| Crystal | Space group | Case | Theory | Remark | Work function [eV] |
|---|---|---|---|---|---|
| HfMoZr (100) surface | I4mm | 6.7 Å slab | SG4 | doubtful: the cells may differ in a second way, such as a distortion that only some of them made, so their differences needn't come from the stated change | 3.42 |
| CoNiSi2Ti2 (010) surface | Pmc21 | 20.7 Å slab | HISS | - | 3.62 |
| Ir4Mg | - | (110)-oriented film, ~13 Å slab cut parallel to {210} of the cubic parent structure, with Ru occupying the outermost Ir sites | HSE | - | 4.73 |
| YbPdZn | - | (001) film, about 8 Å thick, with La for the outermost Yb | GGA-PBEsol | - | 2.73 |